GaP (gallium phosphide), Zn_{Ga}–Zn_{Ga} pair, charge -1, spin 1/2, about C2v symmetry, nucleus: P with 2 Ga at 2.32 Å and 2 Zn at 2.39 Å, with the most spin
functional: DD-PBE0 on HSE06 geometries
remark: probably depends on the cell's size; the isotropic part lacks core polarization
³¹P isotropic hyperfine interaction a_iso: 27.5 MHz
dipolar ³¹P hyperfine coupling T (A∥ = A_iso + 2T): 73.8 MHz

zinc-blende InP (F-43m), Ga on P's site, charge +3, spin 1/2, about Cs symmetry, nucleus: P with 4 In at 2.56 to 2.59 Å, 3.21 Å from the atom with the most spin, mean of 2 alike
functional: HSE06 hybrid DFT
remark: this charge is never the stable one; the isotropic part lacks core polarization
³¹P isotropic hyperfine interaction a_iso: 117 MHz
dipolar ³¹P hyperfine coupling T (A∥ = A_iso + 2T): 29.0 MHz